Computed values

bare NiAl(110), surface Al atom (bonded to 6 Ni and 4 Al, and to Mo of the adsorbate; 0.1 Å above the adsorbate-free surface's top heavy atom; one of 2 alike) beside reacted Mo(CO)6 (split into C5MoO5 (on Al and Ni) and CO (on Ni)), coverage 1.08 per nm² | PBEsol ΔSCF on r2SCAN+rVV10 geometries (remark: its lab check passed, but had no case like this; other products may be lower) | Al 2p3/2 CLS relative to the substrate component 0.10 eV
amorphous Al2O3 surface with F at an areal density of 7.2 atoms/nm², surface Al atom (bonded to F and 4 O, and to Cl of the adsorbate; 1.8 Å below the adsorbate-free surface's top heavy atom) beside intact adsorbed HCl, at a coverage of 0.90/nm² | PBEsol ΔSCF on r2SCAN+rVV10 geometries (remark: its lab check passed, but had no case like this; one small patch, and a learned potential made the glass; the surface is metastable, as it has a lower form; a bond of the surface opens) | Al 2p3/2 CLS relative to the substrate component 0.67 eV
clean AlN(10-10) surface, surface Al atom (bonded to 3 N, and to C of the adsorbate; level with the adsorbate-free surface's top heavy atom) beside intact adsorbed AlMe2Cl, at a coverage of 1.08/nm² | PBEsol ΔSCF on r2SCAN+rVV10 geometries (remark: its lab check passed, but had no case like this; at best metastable, as a reacted form is lower) | Al 2p3/2 CLS relative to the substrate component 0.72 eV
clean RuAl(110) surface, surface Al atom (bonded to 6 Ru and 3 Al, and to Cl of the adsorbate; level with the adsorbate-free surface's top heavy atom; one of 2 alike) beside reacted GeCl4 (split into ClGe (on Ru) and 3 × Cl (on Al and Ru)), at a coverage of 1.00/nm² | PBEsol ΔSCF on r2SCAN+rVV10 geometries (remark: its lab check passed, but had no case like this; other products may be lower) | Al 2p3/2 CLS relative to the substrate component 0.69 eV